Simulation summary

formula & case & method & remark & bond dissociation energy at 0 K [eV] \\
\hline
gas-phase dissociation W(NtBu)(NMe2) → W(NtBu) + NMe2 & - & r2SCAN-D4//ωB97X-D3(BJ) & not checked against measurements; a ground state's spin is unsure & 3.66 \\
gas-phase dissociation Mo(iPrCp)H → Mo(iPrCp) + H & - & r2SCAN-D4//ωB97X-D3(BJ) & not checked against measurements; a ground state's spin is unsure & 3.03 \\
the gas-phase dissociation WClBr2 → WClBr + Br & - & PBE0-D3(BJ)//ωB97X-D3(BJ) & not checked against measurements; a ground state's spin is unsure & 3.82 \\
gas-phase dissociation InMe2(NHMe) → InMe2 + NHMe & - & CCSD(T)//ωB97X-D3(BJ) & not checked against measurements & 3.02 \\
gas-phase dissociation BH(NEt2) → B(NEt2) + H & - & B2GP-PLYP-D3(BJ)//ωB97X-D3(BJ) & not checked against measurements & 3.00 \\
the gas-phase dissociation hmds → (CH3)2SiNSi(CH3)3 + CH3 & parent molecule: bis(trimethylsilyl)aminyl radical & ωB97M-V//ωB97X-D3(BJ) & not checked against measurements & 1.61 \\
gas-phase dissociation HfCp2Me → HfCpMe + Cp & - & ωB97M-V//ωB97X-D3(BJ) & not checked against measurements; spin-contaminated & 4.67 \\
gas-phase dissociation Pd(allyl)(NH2) → Pd(NH2) + allyl & - & r2SCAN-D4//ωB97X-D3(BJ) & not checked against measurements & 2.85 \\
splitting of a free SiHClBr2 molecule into neutral SiHClBr and Br fragments & - & CCSD(T)//ωB97X-D3(BJ) & not checked against measurements & 3.91 \\
gas-phase dissociation WF5(NEt2) → WF5 + NEt2 & - & PBE0-D3(BJ)//ωB97X-D3(BJ) & not checked against measurements & 3.06 \\
B + SH dissociation channel of the isolated B(SH) molecule & - & CCSD(T)//ωB97X-D3(BJ) & not checked against measurements & 4.07 \\
vapor-phase CH2FCH2F splitting into two neutral CH2F species & parent molecule: 1,2-difluoroethane & r2SCAN-D4//ωB97X-D3(BJ) & not checked against measurements & 3.58 \\
splitting of a free ReO2Cl molecule into neutral ReOCl and O fragments & - & ωB97M-V//ωB97X-D3(BJ) & not checked against measurements & 6.59 \\
the gas-phase dissociation GeF(dmamp) → GeF + dmamp & dmamp: 1-dimethylamino-2-methyl-2-propoxo & B2GP-PLYP-D3(BJ)//ωB97X-D3(BJ) & not checked against measurements & 4.95 \\
the gas-phase dissociation Rh(O)H → RhH + O & - & ωB97M-V//ωB97X-D3(BJ) & not checked against measurements & 3.51 \\
gas-phase dissociation MoCl3(OEt) → MoCl3 + OEt & - & r2SCAN-D4//ωB97X-D3(BJ) & not checked against measurements; a structure keeps a stray imaginary mode & 3.35 \\
reaction Rh(CO)3(g) → Rh(CO)2(g) + CO(g) & - & r2SCAN-D4//ωB97X-D3(BJ) & not checked against measurements & 1.59 \\
gas-phase dissociation PH(iPr) → PH + iPr & - & PBE0-D3(BJ)//ωB97X-D3(BJ) & not checked against measurements & 2.59 \\
gas-phase dissociation AlMe2I → AlMeI + CH3 & - & B2GP-PLYP-D3(BJ)//ωB97X-D3(BJ) & not checked against measurements & 3.40 \\
splitting of a free VO2(OH) molecule into neutral VO(OH) and O fragments & - & B2GP-PLYP-D3(BJ)//ωB97X-D3(BJ) & not checked against measurements & 6.33 \\
the gas-phase dissociation MoCl2(NCMe) → MoCl(NCMe) + Cl & NCMe: acetonitrile & PBE0-D3(BJ)//ωB97X-D3(BJ) & not checked against measurements; a ground state's spin is unsure & 4.21 \\
gas-phase dissociation AlCl2(Me-amd) → AlCl2 + Me-amd & Me-amd: N,N'-dimethylacetamidinato & B2GP-PLYP-D3(BJ)//ωB97X-D3(BJ) & not checked against measurements & 5.44 \\
gas-phase dissociation MoCpH(CO)2 → MoCp(CO)2 + H & - & B2GP-PLYP-D3(BJ)//ωB97X-D3(BJ) & not checked against measurements; a ground state's spin is unsure & 2.66 \\
the gas-phase dissociation PtBr3 → PtBr2 + Br & - & CCSD(T)//ωB97X-D3(BJ) & not checked against measurements & 1.52 \\
splitting of a free SnH2(SiH3) molecule into neutral SnH(SiH3) and H fragments & - & B2GP-PLYP-D3(BJ)//ωB97X-D3(BJ) & not checked against measurements & 2.05 \\
gas-phase dissociation Mo(acac)2 → Mo(acac) + acac & acac: acetylacetonato & r2SCAN-D4//ωB97X-D3(BJ) & not checked against measurements; a ground state's spin is unsure & 5.43 \\
gas-phase dissociation ZrCpF → ZrCp + F & - & PBE0-D3(BJ)//ωB97X-D3(BJ) & not checked against measurements; a ground state's spin is unsure & 6.70 \\
gas-phase dissociation SbH2(OEt) → SbH2 + OEt & - & CCSD(T)//ωB97X-D3(BJ) & not checked against measurements; a structure keeps a stray imaginary mode & 2.80 \\
gas-phase dissociation Te(vinyl)Cl → TeCl + C2H3 & - & r2SCAN-D4//ωB97X-D3(BJ) & not checked against measurements & 2.45 \\
gas-phase dissociation AcOnBu → nBu + OAc & parent molecule: butyl acetate & r2SCAN-D4//ωB97X-D3(BJ) & not checked against measurements & 3.27 \\
splitting of a free InF2(NH2) molecule into neutral InF(NH2) and F fragments & - & r2SCAN-D4//ωB97X-D3(BJ) & not checked against measurements & 4.52 \\
splitting of a free GaF3(CO) molecule into neutral GaF2(CO) and F fragments & - & ωB97M-V//ωB97X-D3(BJ) & not checked against measurements & 5.36 \\